DFT results

| Compound | Symmetry | Functional | Result |
|---|---|---|---|
| CaAgRuF₆ | P4₂nm, No. 102 | r2SCAN meta-GGA | mean Bader atomic volume of silver 19.6 Å^3; mean Bader atomic volume of calcium 12.3 Å^3; mean Bader atomic volume of ruthenium 12.6 Å^3; mean Bader atomic volume of fluorine 15.2 Å^3 |
| Rb2KCuF6 | I4/m | r2SCAN meta-GGA | mean Bader atomic volume of rubidium 26.0 Å^3; mean Bader atomic volume of potassium 17.2 Å^3; mean Bader atomic volume of copper 6.9 Å^3; mean Bader atomic volume of fluorine 15.3 Å^3 |
| LaY₂ScS₆ | R3, No. 146 | r2SCAN+rVV10 | mean Bader atomic volume of lanthanum 21.7 Å^3; mean Bader atomic volume of yttrium 14.7 Å^3; mean Bader atomic volume of scandium 10.5 Å^3; mean Bader atomic volume of sulfur 31.4 Å^3 |
| RbHg₂UCl₆ | P3̄m1, No. 164 | r2SCAN+rVV10 | mean Bader atomic volume of rubidium 27.9 Å^3; mean Bader atomic volume of mercury 46.8 Å^3; mean Bader atomic volume of uranium 17.2 Å^3; mean Bader atomic volume of chlorine 32.3 Å^3 |
| Tl₂BaNb₂O₇ | C2/m, No. 12 | r2SCAN+rVV10 | mean Bader atomic volume of thallium 26.2 Å^3; mean Bader atomic volume of barium 20.4 Å^3; mean Bader atomic volume of niobium 9.1 Å^3; mean Bader atomic volume of oxygen 13.1 Å^3 |
| Sc₂Mo | C2/m, No. 12 | r2SCAN meta-GGA | mean Bader atomic volume of scandium 16.9 Å^3; mean Bader atomic volume of molybdenum 29.6 Å^3 |
| Ti₂Pt₉Au | P4/mmm, No. 123 | r2SCAN meta-GGA | mean Bader atomic volume of titanium 8.7 Å^3; mean Bader atomic volume of platinum 16.7 Å^3; mean Bader atomic volume of gold 16.1 Å^3 |
| Fe₂RuGe | Pmmm, No. 47 | r2SCAN meta-GGA | mean Bader atomic volume of iron 11.1 Å^3; mean Bader atomic volume of ruthenium 15.8 Å^3; mean Bader atomic volume of germanium 13.2 Å^3 |
| Fe₂MnGa | Immm, No. 71 | r2SCAN meta-GGA | mean Bader atomic volume of iron 12.6 Å^3; mean Bader atomic volume of manganese 11.9 Å^3; mean Bader atomic volume of gallium 14.1 Å^3 |
| C₈H₅LiO₄ | P2₁/c, No. 14 | r2SCAN+rVV10 | mean Bader atomic volume of lithium 3.1 Å^3; mean Bader atomic volume of hydrogen 4.9 Å^3; mean Bader atomic volume of carbon 9.1 Å^3; mean Bader atomic volume of oxygen 16.4 Å^3 |
| Ni₂RhZn₂ | C2/m, No. 12 | r2SCAN meta-GGA | mean Bader atomic volume of nickel 11.5 Å^3; mean Bader atomic volume of rhodium 15.8 Å^3; mean Bader atomic volume of zinc 11.0 Å^3 |
| NH₄NaMnP₂O₇·3H₂O | Cc, No. 9 | r2SCAN+U | mean Bader atomic volume of sodium 8.2 Å^3; mean Bader atomic volume of manganese 10.2 Å^3; mean Bader atomic volume of phosphorus 2.9 Å^3; mean Bader atomic volume of oxygen 16.1 Å^3; mean Bader atomic volume of nitrogen 15.3 Å^3; mean Bader atomic volume of hydrogen 2.1 Å^3 |
| MgPt₅Ag₂ | I4/mmm, No. 139 | r2SCAN meta-GGA | mean Bader atomic volume of magnesium 4.8 Å^3; mean Bader atomic volume of platinum 18.2 Å^3; mean Bader atomic volume of silver 14.8 Å^3 |
| SrYFe₂O₆ | Pmn2₁, No. 31 | r2SCAN+U | mean Bader atomic volume of strontium 14.7 Å^3; mean Bader atomic volume of yttrium 12.4 Å^3; mean Bader atomic volume of iron 7.1 Å^3; mean Bader atomic volume of oxygen 12.1 Å^3 |
| Fe₂NiIr₆ | P4₂/mnm, No. 136 | r2SCAN meta-GGA | mean Bader atomic volume of iron 9.2 Å^3; mean Bader atomic volume of nickel 10.1 Å^3; mean Bader atomic volume of iridium 15.4 Å^3 |
| Mn₂VAl | P4/mmm, No. 123 | r2SCAN meta-GGA | mean Bader atomic volume of manganese 15.5 Å^3; mean Bader atomic volume of vanadium 11.9 Å^3; mean Bader atomic volume of aluminum 13.1 Å^3 |